{"formula": "Ge-Si bond oxidation by H2O2 + NH3 in water (SiGe, cluster model Ge(SiH3)3-SiH3)", "case": "microsolvated by 3 additional waters, 1 M etchant with its components preassociated, oxidation via a stepwise route", "xc": "r²SCAN-D4/SMD//B3LYP-D4", "remark": "this method missed its lab check", "complexation free energy at 25 °C (reactant complex minus separated reactants) [kJ mol⁻¹]": 29.8, "activation free energy from the separated reactants to the first transition state (Si–O bond formation) at 25 °C [kJ mol⁻¹]": 57.4, "Gibbs free energy of the first intermediate (bond intact) relative to the separated reactants at 25 °C [kJ mol⁻¹]": 48.5, "free energy of the second transition state (Ge–Si bond breaking) relative to the isolated reactants at 25 °C [kJ mol⁻¹]": 53.3, "free energy of INT2 (bond broken, no replacement group bound) with respect to the isolated reactants at 25 °C [kJ mol⁻¹]": 36.4, "Gibbs free energy of TS3 relative to separated reactants, Ge-O bond formation with O-O cleavage, at 25 °C [kJ mol⁻¹]": 40.2}